Computed values

GeSi5C5Sn in P3m1 was studied in r2SCAN, where its volume equals 12.6 Å³/atom. YInO3 in Pnma (+3% biaxial strain in the (001) plane) was studied in CHGNet 0.3.0+D3(BJ) (machine-learned potential), where its lowest optical phonon at the zone centre (negative if imaginary) equals 82.91 cm⁻¹. CuHg2AlTe4 in I-42m, #121 was studied in PBEsol, where its energy of formation equals -0.21 eV/atom. Within PET-OMat-S (machine-learned potential), Co2Ag3 in R-3m, #166 is found to have an elastic constant C44 of 27.60 GPa, a Poisson's ratio (Hill average) of 0.357, a longitudinal speed of sound in a polycrystal of 4.086 km/s, a transverse speed of sound in a polycrystal of 1.929 km/s and an elastic Debye temperature of 261.1 K. Within r2SCAN, Sr4Pt in P2/m, #10 is found to have a bulk modulus of 16 GPa. Within PBEsol, TaIrRhIn in I-4m2, #119 is found to have a resistivity times mean free path, ρλ (in the basal plane) of 47.65 10⁻¹⁶ Ω m², a resistivity times mean free path, ρλ (along c) of 15.45 10⁻¹⁶ Ω m², a Poisson's ratio (Hill average) of 0.331, a longitudinal speed of sound in a polycrystal of 4.858 km/s, a transverse speed of sound in a polycrystal of 2.441 km/s and an elastic Debye temperature of 324.5 K. Cr3Si-type Mo3Sn was studied in PBEsol+DMFT, where its largest lasting moment of a d shell in the paramagnet equals 0.095 μB, its largest instantaneous moment of a d shell equals 1.768 μB and its mass enhancement of the quasiparticles equals 1.120. Within optB88-vdW, HfTaGe in Fmmm, #69 (remark: doubtful: it includes the strain energy of another functional's geometry) is found to have an energy of formation of -0.41 eV/atom.